Calculated properties

- Sr6SSe3Te2 (C2/m, no. 12): PBE0 calculated VBM–CBM gap 3.36 eV
- MgHg2Zn3Te6 (P3m1), -2.4% biaxial strain in the (10-10) plane: SevenNet-l3i5 (machine-learned potential) volume 32.1 Å3/atom
- C2H6N4Se2 (P21/c), at 3 GPa: HSE06+D3 volume 10.0 Å3/atom
- molybdenum gallium fluoride (MoGaF6) (Fm-3m, no. 225): TASK maximum atom-resolved spin moment 2.720 Bohr magnetons
- Sn3NbS2Se6 (P3m1, no. 156): r²SCAN+rVV10 volume 24.5 Å3/atom
- ScCuBrI3 (P1, no. 1): rVV10 (remark: doubtful) me* 2.73 mₑ
- Sn4Si7C (Pm): r²SCAN formation energy from the elements 0.34 eV atom⁻¹
- SnMg2Ge2O8 (C2/m, no. 12): HSE a 10.40 Å, cell parameter along the b axis 5.756 Å, length of lattice vector c 5.056 Å, theoretical density 5.170 g/cc, mean distance to the closest neighbouring atom 1.934 Å, conventional unit cell angle β 110.8 degrees
- intermetallic CoSn (Pm-3m, no. 221), on the lattice of CoAl: vdW-DF-cx second-order elastic constant C44 175.3 GPa, polycrystalline Poisson's ratio ν (Hill average) 0.385, longitudinal sound speed in the polycrystalline material 7.103 km s⁻¹, polycrystalline transverse sound velocity 3.068 km s⁻¹, θD from the mean sound velocity 459.5 K
- C18H14O2Se2 (P-1, no. 2), +1.5% biaxial strain in the (010) plane: HSE06+D3(BJ) (remark: doubtful) harmonic average of the effective mass of holes over crystal directions 1.674 mₑ
- C14H24Pb2 (C2/m, no. 12): HSE06+D3 calculated VBM–CBM gap 5.47 eV
- TaGe2 (Pnma), +1% uniaxial strain along [100]: HSE electronic DOS in a window of about ±0.4 eV centered on the Fermi energy 0.362 states/eV per atom